First-principles data

* wurtzite aluminum nitride, Li_Al–Si_Al center, most stable configuration of each charge state: HSE06 hybrid DFT (remark: the spin is unsure; not checked against measurements) thermodynamic transition level ε(+1/0) relative to the valence band maximum at a hydrostatic volumetric strain of -1.5% 0.618 eV, thermodynamic transition level ε(+1/0) relative to the valence band maximum at a hydrostatic volumetric strain of +1.5% 0.672 eV, Fermi level above EV at which the stable charge state changes between +1 and 0, with -2% biaxial strain in the (001) plane 0.827 eV, Fermi level above EV at which the stable charge state changes between +1 and 0, with +2% biaxial strain in the (001) plane 0.484 eV, (+1/0) charge transition level above the VBM at -1% strain under uniaxial stress along [100], most favorable defect orientation 0.701 eV, (+1/0) charge transition level above the VBM at +1% strain under uniaxial stress along [100], most favorable defect orientation 0.615 eV
* zinc-blende GaAs (F-43m), interstitial Mo, in its lowest form at each charge: HSE06 hybrid DFT thermodynamic transition level ε(+1/0) relative to the valence band maximum at a hydrostatic volumetric strain of -1.5% 0.845 eV, thermodynamic transition level ε(+1/0) relative to the valence band maximum at a hydrostatic volumetric strain of +1.5% 0.875 eV, charge transition level ε(+1/0) relative to the VBM at -2% biaxial strain in the (001) plane, most favorable defect orientation 0.778 eV, charge transition level ε(+1/0) relative to the VBM at +2% biaxial strain in the (001) plane, most favorable defect orientation 0.760 eV, (+1/0) charge transition level above the VBM at -1% strain under uniaxial stress along [110], most favorable defect orientation 0.801 eV, (+1/0) charge transition level above the VBM at +1% strain under uniaxial stress along [110], most favorable defect orientation 0.840 eV
* ferroelectric orthorhombic hafnia, Sc_Hf–V_O center, most stable configuration of each charge state: HSE06 hybrid DFT (remark: the supercell may bias an open shell's anisotropy; its two charges lie on unlike sites or axes; not checked against measurements) thermodynamic transition level ε(0/-1) relative to the valence band maximum at a hydrostatic volumetric strain of -1.5% 4.313 eV, thermodynamic transition level ε(0/-1) relative to the valence band maximum at a hydrostatic volumetric strain of +1.5% 4.347 eV, Fermi level above EV at which the stable charge state changes between 0 and -1, with -2% biaxial strain in the (001) plane 4.373 eV, Fermi level above EV at which the stable charge state changes between 0 and -1, with +2% biaxial strain in the (001) plane 4.287 eV, (0/-1) charge transition level above the VBM at -1% strain under uniaxial stress along [100] 4.323 eV, (0/-1) charge transition level above the VBM at +1% strain under uniaxial stress along [100] 4.333 eV
* C-type yttria, Hf_Y–N_O center, most stable configuration of each charge state: HSE06 hybrid DFT (remark: the supercell may bias an open shell's anisotropy; its two charges lie on unlike sites or axes; not checked against measurements) thermodynamic transition level ε(+1/0) relative to the valence band maximum at a hydrostatic volumetric strain of -1.5% 2.039 eV, thermodynamic transition level ε(+1/0) relative to the valence band maximum at a hydrostatic volumetric strain of +1.5% 2.057 eV, charge transition level ε(+1/0) relative to the VBM at -2% biaxial strain in the (001) plane, most favorable defect orientation 2.022 eV, charge transition level ε(+1/0) relative to the VBM at +2% biaxial strain in the (001) plane, most favorable defect orientation 1.995 eV, (+1/0) charge transition level above the VBM at -1% strain under uniaxial stress along [110], most favorable defect orientation 2.040 eV, (+1/0) charge transition level above the VBM at +1% strain under uniaxial stress along [110], most favorable defect orientation 2.035 eV
* baddeleyite (zirconium dioxide), C_O–Si_Zr center, most stable configuration of each charge state: HSE06 hybrid DFT (remark: the supercell may bias an open shell's anisotropy; not checked against measurements) thermodynamic transition level ε(+3/+2) relative to the valence band maximum at a hydrostatic volumetric strain of -1.5% 2.750 eV, thermodynamic transition level ε(+3/+2) relative to the valence band maximum at a hydrostatic volumetric strain of +1.5% 2.871 eV, Fermi level above EV at which the stable charge state changes between +3 and +2, with -2% biaxial strain in the (001) plane 2.856 eV, Fermi level above EV at which the stable charge state changes between +3 and +2, with +2% biaxial strain in the (001) plane 2.814 eV, (+3/+2) charge transition level above the VBM at -1% strain under uniaxial stress along [100] 2.831 eV, (+3/+2) charge transition level above the VBM at +1% strain under uniaxial stress along [100] 2.782 eV
* zinc-blende InP (F-43m), Cd on In's site next to P on In's site, in its lowest form at each charge: HSE06 hybrid DFT thermodynamic transition level ε(+1/0) relative to the valence band maximum at a hydrostatic volumetric strain of -1.5% 1.249 eV, thermodynamic transition level ε(+1/0) relative to the valence band maximum at a hydrostatic volumetric strain of +1.5% 1.198 eV, charge transition level ε(+1/0) relative to the VBM at -2% biaxial strain in the (001) plane, most favorable defect orientation 1.163 eV, charge transition level ε(+1/0) relative to the VBM at +2% biaxial strain in the (001) plane, most favorable defect orientation 1.060 eV, (+1/0) charge transition level above the VBM at -1% strain under uniaxial stress along [110], most favorable defect orientation 1.151 eV, (+1/0) charge transition level above the VBM at +1% strain under uniaxial stress along [110], most favorable defect orientation 1.157 eV
* monoclinic gallium(III) oxide, Li_Ga–Zn_Ga center, most stable configuration of each charge state: HSE06 hybrid DFT (remark: the pair may not be bound; the supercell may bias an open shell's anisotropy; its two charges lie on unlike sites or axes; not checked against measurements) thermodynamic transition level ε(-1/-2) relative to the valence band maximum at a hydrostatic volumetric strain of -1.5% 1.827 eV, thermodynamic transition level ε(-1/-2) relative to the valence band maximum at a hydrostatic volumetric strain of +1.5% 1.853 eV, Fermi level above EV at which the stable charge state changes between -1 and -2, with -2% biaxial strain in the (001) plane 1.641 eV, Fermi level above EV at which the stable charge state changes between -1 and -2, with +2% biaxial strain in the (001) plane 1.876 eV, (-1/-2) charge transition level above the VBM at -1% strain under uniaxial stress along [100] 1.751 eV, (-1/-2) charge transition level above the VBM at +1% strain under uniaxial stress along [100] 1.923 eV
* 4H-silicon carbide, Cl_C–V_Si center, most stable configuration of each charge state: HSE06 hybrid DFT (remark: not checked against measurements) thermodynamic transition level ε(0/-1) relative to the valence band maximum at a hydrostatic volumetric strain of -1.5% 1.940 eV, thermodynamic transition level ε(0/-1) relative to the valence band maximum at a hydrostatic volumetric strain of +1.5% 1.935 eV, Fermi level above EV at which the stable charge state changes between 0 and -1, with -2% biaxial strain in the (001) plane 1.896 eV, Fermi level above EV at which the stable charge state changes between 0 and -1, with +2% biaxial strain in the (001) plane 1.809 eV, (0/-1) charge transition level above the VBM at -1% strain under uniaxial stress along [100], most favorable defect orientation 1.868 eV, (0/-1) charge transition level above the VBM at +1% strain under uniaxial stress along [100], most favorable defect orientation 1.868 eV